Calculated properties

Task: estimate the GGA-PBEsol result for hcp Cu (P63/mmc).
Answer: density of states within about 0.2 eV of the Fermi level 0.323 states/eV per atom and mean Fermi velocity 9.636 10⁵ m/s

Q: What does r²SCAN give for tetragonal Co3 Cu3 Pt2 (P4mm, no. 99) (-2% biaxial strain in the (001) plane)?
A: The density of states within about 0.2 eV of the Fermi level is 0.640 states/eV per atom, the spin polarisation near the Fermi level is -59.29 % and the largest spin moment on one atom is 2.043 μB.

Q: What does r2SCAN+rVV10 give for trigonal Hf1 Se3 Te1 Zr1 (P3m1, no. 156) (+1% biaxial strain in the (0001) plane, other dimensions held)?
A: The density of states within about 0.2 eV of the Fermi level is 0.113 states/eV per atom.

Task: estimate the WC result for L10 AuPd (P4/mmm, no. 123) (remark: doubtful).
Answer: density of states within about 0.2 eV of the Fermi level 0.663 states/eV per atom and mean Fermi velocity 5.154 10⁵ m/s

Q: What does r2SCAN+rVV10 give for orthorhombic C1 Ge3 (Pmn21, no. 31)?
A: The density of states within about 0.2 eV of the Fermi level is 0.059 states/eV per atom.

Q: What does DFT-LDA give for rhombohedral Ge1 Mg1 O3 (R3m, no. 160) (remark: doubtful)?
A: The density of states within about 0.2 eV of the Fermi level is 0.055 states/eV per atom.

Task: estimate the WC result for cubic Ba2 O6 Ru1 Ta1 (Fm-3m, no. 225).
Answer: density of states within about 0.2 eV of the Fermi level 0.365 states/eV per atom, spin polarisation near the Fermi level -69.77 % and largest spin moment on one atom 0.626 μB

Q: What does GGA-PBE give for tetragonal C2 Cd2 Mn3 Ni3 (P4mm, no. 99)?
A: The density of states within about 0.2 eV of the Fermi level is 0.806 states/eV per atom, the spin polarisation near the Fermi level is -20.32 % and the largest spin moment on one atom is 2.256 μB.